Calculated properties

| formula | symmetry | theory | n(0) | high-frequency dielectric constant ε_∞ | real part of the complex refractive index at 589 nm | double refraction at long wavelengths | 589 nm birefringence | Abbe coefficient |
|---|---|---|---|---|---|---|---|---|
| Ca₁₀VO₄(PO₄)₅F₂ | Pm, monoclinic | r2SCAN shifted to the HSE06 gap | 1.69 | 2.85 | 1.70 | 0.005 | 0.005 | 58 |
| BaPbGeO₄ | P2₁2₁2₁, orthorhombic | r2SCAN shifted to the HSE06 gap with spin–orbit coupling | 1.96 | 3.85 | 2.02 | 0.015 | 0.019 | 24 |